Formula, Symmetry, Case, Theory, Remark, Result
TiO₂-II, -, O-site vacancy, r2SCAN with HSE06 band edges, further charges may be stable, emission width at 300 K (hole capture at charge +1) 0.57 eV
Mn₃NbP₄O₁₆, P1, "(01-1)-oriented surface, terminated by half a plane of O over Mn, from the bulk band edges", HSE06, -, ionization energy 5.44 eV
Bi₃B₅O₁₂, Pnma, "B-site vacancy, 8d (0.13, 0.6, 0.23), at the defect's most favourable chemical potentials", r2SCAN+rVV10 with HSE06 band edges, -, formation energy with Fermi level at valence band top (charge +1) 2.56 eV; formation energy with Fermi level at valence band top (charge 0) 3.49 eV; formation energy with Fermi level at valence band top (charge -1) 4.70 eV; formation energy with Fermi level at valence band top (charge -2) 6.29 eV; formation energy with Fermi level at valence band top (charge -3) 7.67 eV
kyanite (Al₂SiO₅), -, "Mg substituting for Al, 2i site at (0.45, 0.7, 0.7), under the growth conditions most favorable for the defect", r2SCAN with HSE06 band edges, further charges may be stable, formation energy with Fermi level in mid gap -0.51 eV
Ca2SbF, Cmce, "(110) surface, ending in F over Ca, from the bulk band edges", r2SCAN+rVV10, -, ionization energy 3.20 eV
Cd₂HgSeS₂, Cmc2₁, "Hg-site vacancy, at the defect's most favorable μ limit", r2SCAN+rVV10 with HSE06 band edges, further charges may be stable, formation energy with Fermi level in mid gap 1.84 eV
alpha-Al₂O₃, -, Cl–vacancy complex (Cl_{O}–V_{O}), HSE06, the host may rearrange around Cl_O–v_O(-2); a lower state of Cl_O–v_O(-2) may be missing; shallow levels aren't counted, lowest stable charge -2 e
In₂MnCl₂F₂, C2/m, -, HSE06, -, calculated layer band gap 3.30 eV